First-principles data

[PBEsol] tetragonal AlLa₂O₆Sc (P4/mmm): D_calc = 6.211 g/cm³, mean nearest-neighbour distance = 2.069 Å, length of lattice vector a = 3.927 Å, cell length c = 7.727 Å, mean distance d_avg of the 6 nearest atoms from the Sc site = 1.991 Å
[PBE+U] orthorhombic O₄TiV (Cmmm), -2.4% biaxial strain in the (100) plane: magnetic moment per atom = 0.17 Bohr magnetons per atom
[revPBE+D3(BJ)] cubic AlAuF₆Rb₂ (Fm-3m): V/N = 16.6 Å³/atom
[HSE06@PBE] tetragonal BrClCsIn (P4mm): theoretical smallest valence-to-conduction band gap at the same k-point = 3.678 eV
[SevenNet-0 (machine-learned potential)] tetragonal K₂O₄PbPd (I-4m2): lowest zone-center optical phonon frequency (negative if imaginary) = -248.9 cm-1
[r2SCAN] trigonal ordered CdS₀.₅Te₀.₅ (P3m1): lowest zone-center optical phonon frequency (negative if imaginary) = 32.24 cm-1
[PBE] Ir3Ag (Cmmm): electronic DOS in a window of about ±0.2 eV centered on the Fermi energy = 1.540 states/eV per atom, average Fermi velocity = 3.227 10⁵ m/s
[LDA] cubic ordered Ga₀.₂₅Al₀.₇₅N (P-43m) (remark: without LO-TO splitting): highest optical phonon frequency at Γ = 716 cm-1
[SevenNet-0 (machine-learned potential)] hexagonal H₂Pd₂Th (P6/mmm) (remark: doubtful: it relaxed to a cell whose proportions differ from the given one's by over 8%): formation energy per atom = -0.67 eV atom⁻¹
[HSE06@PBE] PbSnS2 (Pmc21): theoretical bandgap = 1.28 eV; vs experiment: PbSnS2 (Pnma): optical gap = 1.05 eV
[PBE] tetragonal Al₁₆Co₃Lu₄ (P4/mmm): formation energy per atom = -0.46 eV atom⁻¹
[PBE] monoclinic F₂HNa₃ (C2/m), +1.6% uniaxial strain along [100]: electron band mass = 1.02 mₑ